First-principles data

As measured, HgTe (F-43m) has a formation enthalpy of -7.6 kcal/mol (298 K). At the r²SCAN level, wurtzite HgTe [P63mc] shows a formation energy from the elements of -0.19 eV per atom. At the LDA level, MgSnAsSb [No. 160] shows a formation energy from the elements of -0.19 eV per atom. According to HSE06, intermetallic Mo4CuAl3 [No. 156] has a formation energy from the elements of 0.18 eV per atom. At the LDA level, the silver zinc bromide Ag2ZnBr4 [No. 82] shows a formation energy from the elements of -0.79 eV per atom. At the HSE06 level, Y3PdNiCuAl3 [No. 174] (remark: doubtful: it includes the strain energy of another functional's geometry) shows a formation energy from the elements of -0.72 eV per atom. According to PET-OMat-S (machine-learned potential), intermetallic WNb [No. 11] has a formation energy from the elements of -0.03 eV per atom. At the r²SCAN level, the titanium gallium nitride Ti2GaN [No. 166] shows a formation energy from the elements of -1.28 eV per atom. According to SevenNet-l3i5 (machine-learned potential), SrCa3Cl4Br4 [Cm] has a formation energy from the elements of -2.29 eV per atom. At the SevenNet-0 (machine-learned potential) level, K2SbO3F [No. 107] shows a formation energy from the elements of -1.86 eV per atom. At the HSE06 level, intermetallic MoAu5 [No. 65] (remark: not the ground state) shows a formation energy from the elements of 0.23 eV per atom. At the HSE06 level, Cd4LaY [F-43m] shows a formation energy from the elements of -0.36 eV per atom. According to MS-B86bl, the cobalt tungsten fluoride CoWF6 [No. 148] (remark: doubtful: it includes the strain energy of another functional's geometry) has a formation energy from the elements of -1.94 eV per atom. At the optB88-vdW level, the scandium tantalum nitride Sc3TaN4 [No. 65] shows a formation energy from the elements of -2.02 eV per atom. According to RPA@r²SCAN, intermetallic TiPd [No. 129] has a formation energy from the elements of -0.53 eV per atom. According to HSE06, FeB-type zirconium monogermanide (remark: doubtful: it includes the strain energy of another functional's geometry) has a formation energy from the elements of -0.92 eV per atom. At the r²SCAN level, ordered Mg0.25Zn0.75S [No. 115] shows a formation energy from the elements of -1.16 eV per atom. According to HSE06, the strontium aluminum gallium sulfide SrAl2Ga2S7 [No. 2] has a formation energy from the elements of -1.24 eV per atom. At the PET-OMAD-S (machine-learned potential) level, ordered Cd0.75Mg0.25S0.75Te0.25 [No. 156] shows a formation energy from the elements of -0.73 eV per atom. At the r²SCAN+SOC level, Sr2Au4ZnAgAl4 [C2/m] (remark: doubtful: it includes the strain energy of another functional's geometry) shows a formation energy from the elements of -0.57 eV per atom. According to rMS-RPBEl, CaPtBN [No. 129] (remark: doubtful: it includes the strain energy of another functional's geometry) has a formation energy from the elements of -0.94 eV per atom. According to SevenNet-0 (machine-learned potential), ordered Sr0.5Ca0.5AuGa [No. 164] has a formation energy from the elements of -0.70 eV per atom. At the LDA level, intermetallic Mg6Cu2AuBi3 [No. 71] (remark: doubtful: it includes the strain energy of another functional's geometry) shows a formation energy from the elements of -0.09 eV per atom. According to HSE06, intermetallic Mg6AgZn [No. 139] (remark: doubtful: it includes the strain energy of another functional's geometry) has a formation energy from the elements of -0.05 eV per atom. According to r²SCAN, intermetallic Ta4CuAgAl6 [No. 12] has a formation energy from the elements of -0.21 eV per atom.